First-principles data

* rhombohedral Cd2SeTe (space group R3m, #160): Stillinger-Weber (force field) mean atomic volume 30.7 Å3/atom